| Compound | Symmetry | Theory | Formation energy per atom [eV per atom] |
|---|---|---|---|
| tetragonal ordered MnCo2Ge0.5Si0.5 | P4/mmm, tetragonal | r2SCAN | -0.38 |
| orthorhombic As2BiMg3P | Pnma, orthorhombic | r2SCAN+rVV10 | -0.48 |